Calculated properties

When an unsupported w-AlN(10-10) film (P6_3mc, 6 cation layers) (3×2 cell, bare) is calculated with r²SCAN+rVV10 (remark: this method missed its lab check), the Δd_1,2/d_bulk (cation layers counted from the surface, average of both surfaces) is -2.7 %, the Δd_2,3/d_bulk (cation layers counted from the surface, average of both surfaces) is -0.4 % and the Δd_3,4/d_bulk (cation layers counted from the surface, average of both surfaces) is -0.2 %.

We ran scalar-relativistic CCSD(T) on an isolated system of two neutral cesium atoms (lowest electronic state found, spin-unrestricted) (remark: unlike r2SCAN's) and found that its twice the total spin projection (2S_z) at 0.9 Å is 2.